Computed values

We ran r2SCAN meta-GGA on the recoil ejection of Cl from the surface of bare amorphous HfO2 plus 0.8 HCl/nm² (kick along the outward normal to the Cl atom, which has 1 Cl-Hf bond to the surface and is outermost, 1.19 nm² cell at 0 K) (remark: not checked against measurements; a learned potential made the glass) and found that its single-point removal energy of neutral Cl with no geometry optimization is 5.50 eV. We ran RPBE on r²SCAN geometries on the recoil ejection of AlF from the surface of F-modified α-Al2O3(0001) (O → 2 F, 0.7 nm⁻², from the bare surface) (kick along the outward normal to the group AlF as a whole, which has 2 Al-O and 1 Al-F bonds to the surface and whose Al lies 1.63 Å below the highest atom, 1.37 nm² cell at 0 K) (remark: not checked against measurements) and found that its energy required to fully detach neutral AlF without re-optimisation of either fragment is 9.43 eV.